Crystal, Theory, Energy difference ΔE with respect to the starting configuration [eV]
"Si: the Si(001) surface with 1 B and 2 Si added, structure a95fce", PBEsol, -2.57